When Sn on Mg's site in MgZn3Se4 in P-43m (an ordered alloy) is calculated with r²SCAN, the number of unpaired electrons in the +2 charge state is 0.0, the number of unpaired electrons in the +1 charge state is 1, the number of unpaired electrons in the 0 charge state is 0.0 and the Sn site-projected magnetic moment inside the PAW augmentation sphere, defect charge +1 is 0.18 Bohr magnetons.
We ran DD-r2SCAN on the Va_O-Hᵢ associate in ordered Hf₀.₅Zr₀.₅O₂ in Pc (O site, 1 Hf + 2 Zr neighbours at a mean 2.11 Å, net moment 0 μB at charge -1 and 1 μB at charge -2, metastable form at charge -1) and found that its E(−1/−2) - E_VBM is 5.42 eV and its E_CBM - E(−1/−2) is 0.91 eV.
When the reaction CH3CH(CH3)OH* → CH3C(CH3)OH* + H* on Ir(111) precovered with 1.9 hfac per nm² (1.61 nm² cell, hfac: hexafluoroacetylacetonate) is calculated with RPBE//rev-vdW-DF2 (remark: the barrier may be too low, as DFT didn't follow the whole path; any barrier to entering the layer is left out), the transition-state energy referenced to the vapor-phase reactant is 0.90 eV.
We ran DD-PBE0 on r2SCAN geometries on an interstitial Ni atom in a-SiOₓ (x = 1.5) (defect charge +2, EF at mid-gap, mean over cells (lowest-energy site in each)) (remark: not checked against measurements; the glass is a bond-switching model; this method may prefer other sites) and found that its E_sol (ref. free Ni atom) is 1.40 eV.
When an O atom (neighbours In at 2.08 Å (which has 4 O), In at 2.10 Å (6 O), In at 2.11 Å (5 O), In at 2.23 Å (6 O); 2.82 Å from the defect) at an O vacancy (charge +2; the missing O was bonded to 4 In; nearest metals In at 2.4 Å, In at 2.6 Å, In at 2.6 Å, In at 2.7 Å and Ga at 3.8 Å) in amorphous In-Ga-Zn oxide (In:Ga:Zn = 3:2:1) is calculated with r2SCAN with half a core hole (remark: such values missed their lab check; a learned potential made the glass), the O K-edge XAS onset shift vs. the same atom in the defect-free structure is -0.08 eV and the change in oxygen K-edge X-ray absorption centroid energy from that of the same atom without the defect is -0.08 eV.
We ran LAK on r2SCAN geometries on a Zn atom (bonded to 4 O; 3.38 Å from the defect) at two interstitial H from a split H2 (charge 0; as one H on metal and a hydroxyl; the metals nearest to either H are In at 1.7 Å, Zn at 2.4 Å, Zn at 2.4 Å, In at 2.8 Å and Zn at 3.4 Å) in low-density amorphous InGaZnO₄ (4.75 g/cm³) (remark: such values missed their lab check; a learned potential made the glass; the structure isn't a minimum in HSE06) and found that its ⁶⁷Zn C_Q is 28.0 MHz.
When an O atom (neighbours Zn at 1.92 Å (which has 3 O), Zn at 1.93 Å (4 O), Zn at 1.97 Å (4 O), Zn at 2.13 Å (5 O); 3.31 Å from the defect) at an O vacancy (charge +2; the missing O was bonded to 1 In and 3 Zn; nearest metals Zn at 2.3 Å, In at 2.4 Å, Zn at 2.8 Å, Zn at 2.9 Å and Zn at 3.0 Å) in amorphous In-Zn-O with In:Zn = 1:2 is calculated with r2SCAN with a full core hole (remark: such values missed their lab check; a learned potential made the glass), the O K-edge XAS onset shift vs. the same atom in the defect-free structure is -0.60 eV and the change in oxygen K-edge X-ray absorption centroid energy from that of the same atom without the defect is -0.17 eV.
We ran r2SCAN + defect scattering theory on the Oᵢ-Va_Al associate in ScAl₃ in Pm3̄m (in a hole beside the vacant site) (remark: not checked against measurements) and found that its Δρ0/c in the dilute limit is 19.8 μΩ cm per at.%.